Simulation summary

| Crystal | Space group | System | Method | Remark | Surface energy γ [J/m²] | experimental value |
|---|---|---|---|---|---|---|
| (101) bct Sn surface | I4/mmm | 10.3 Å thick | PET-MAD-S 1.6 (machine-learned potential) | - | 0.3 | Sn (I41/amd): mean surface energy = 0.68 J/m² (at the melting point) |
| TiIrZn₂ intermetallic | F4̄3m | (110) surface plane, 6.5 Å thick | PET-MAD-S 1.6 (machine-learned potential) | doubtful: the cell's symmetry or starting geometry may have kept it from a lower structure | 1.7 | - |
| Ti₅Fe₄Rh intermetallic | P4/mmm | (110) surface plane, 4.2 Å thick | SevenNet-0 (machine-learned potential) | - | 1.8 | - |
| LaFeCoB₂ (lanthanum iron cobalt boride) | I4̄m2 | (100) surface plane, 7.3 Å thick | vdW-DF-C09 | doubtful: it includes the strain energy of another functional's geometry | 2.7 | - |
| YRuO₄ (yttrium ruthenium oxide) | P2₁/c | (001) surface plane, 10.8 Å thick | SCAN+rVV10 | doubtful: it includes the strain energy of another functional's geometry | 1.4 | - |
| monoclinic Cu2SiS3 | Cc | (010) surface, 16.6 Å film | PBEsol | - | 0.5 | - |
| Au₂AgZn intermetallic | R3̄m | (112̄0) surface plane, 8.6 Å thick | vdW-DF3-opt2 | doubtful: it includes the strain energy of another functional's geometry | 1.1 | - |
| AuInSn intermetallic | F4̄3m | (110) surface plane, 7.0 Å thick | SCAN+rVV10 | doubtful: it includes the strain energy of another functional's geometry | 0.8 | - |
| (110) ordered SnS₀.₂Se₀.₈ surface | I4/mmm | 11.8 Å thick | r2SCAN | - | 0.0 | - |
| IrAl3 | P63/mmc | (0001) surface, 7.7 Å film | PBEsol | - | 1.6 | - |
| LuCo₂Ge₂ (lutetium cobalt germanide) | I4/mmm | (100) surface plane, 3.9 Å thick | r2SCAN+rVV10 | - | 2.0 | - |
| U₄ReOsAl₆ intermetallic | P3̄m1 | (101̄0) surface plane, 4.5 Å thick | SevenNet-l3i5 (machine-learned potential) | - | 1.3 | - |
| YCoSi (yttrium cobalt silicide) | P4/nmm | (100) surface plane, 7.8 Å thick | PBEsol | - | 1.7 | - |
| (001) AgBS₂ surface | P2₁ | 14.2 Å thick | PET-OMat-S (machine-learned potential) | - | 0.2 | - |
| ScRh₄ intermetallic | I4/m | (110) surface plane, 4.3 Å thick | PBEsol | - | 2.6 | - |
| Pt2Ni | I4/mmm | (100) surface, 5.4 Å film | MEAM (force field) | - | 1.5 | - |
| IrGaGe₂ (iridium gallium germanide) | Cmcm | (110) surface plane, 10.7 Å thick | OFR2 | doubtful: it includes the strain energy of another functional's geometry | 1.3 | - |
| PtPdIn intermetallic | C2/m | (010) surface plane, 6.2 Å thick | BLYP | doubtful: it includes the strain energy of another functional's geometry | 0.8 | - |
| La₂RhPtP₂ (lanthanum rhodium platinum phosphide) | P6̄m2 | (112̄0) surface plane, 6.2 Å thick | r2SCAN+D3(BJ) | - | 1.6 | - |
| Ba₂Ca₃Ag₂ intermetallic | C2/m | (110) surface plane, 4.2 Å thick | r2SCAN | - | 0.5 | - |
| Cu₆InSn intermetallic | P6̄m2 | (112̄0) surface plane, 13.6 Å thick | HSE06 | doubtful: it includes the strain energy of another functional's geometry | 1.1 | - |
| (100) ordered Cd₀.₅Zn₀.₅S surface | Pna2₁ | 10.2 Å thick | vdW-DF2 | doubtful: it includes the strain energy of another functional's geometry | 0.4 | - |
| (112̄0) ordered Ga₁.₅Al₀.₅NP surface | R3m | 8.8 Å thick | vdW-DF3-opt2 | doubtful: it includes the strain energy of another functional's geometry | 0.7 | - |
| (100) beta-WB surface | Cmcm | 4.7 Å thick | SevenNet-0 (machine-learned potential) | - | 2.8 | - |